Calculated properties

Compound; Symmetry; Case; Method; Remark; Result
zirconium nitride (ZrN); Fm-3m; random distribution of O on the N sublattice, concentration 6% on the nitrogen sublattice, 2.9 per 100 sites overall; GGA-PBEsol; -; "typical O–O nearest-neighbor distance 4.85 angstrom; typical shortest O–N distance for each O atom 3.19 angstrom; typical shortest O–Zr distance for each O atom 2.33 angstrom; typical N–N nearest-neighbor distance 3.21 angstrom; typical shortest N–Zr distance for each N atom 2.27 angstrom; typical Zr–Zr nearest-neighbor distance 3.17 angstrom"
tantalum carbide (TaC); Fm-3m; random distribution of O on the C sublattice, concentration 24% on the carbon sublattice, 12.0 per 100 sites overall; GGA-PBEsol; -; "typical O–O nearest-neighbor distance 2.85 angstrom; typical shortest O–C distance for each O atom 3.02 angstrom; typical shortest O–Ta distance for each O atom 2.18 angstrom; typical C–C nearest-neighbor distance 3.11 angstrom; typical shortest C–Ta distance for each C atom 2.12 angstrom; typical Ta–Ta nearest-neighbor distance 2.97 angstrom"
intermetallic Ni2Al3; P-3m1; randomly distributed O interstitials, concentration of 3.0 per 100 lattice sites, initially placed at the site identified by a DFT search; GGA-PBEsol; "the interstitials may not be on their most stable site; many interstitials left their starting site"; "typical O–O nearest-neighbor distance 4.40 angstrom; typical shortest O–Ni distance for each O atom 1.93 angstrom; typical shortest O–Al distance for each O atom 1.85 angstrom; typical Ni–Ni nearest-neighbor distance 2.70 angstrom; typical shortest Ni–Al distance for each Ni atom 2.41 angstrom; typical Al–Al nearest-neighbor distance 2.72 angstrom"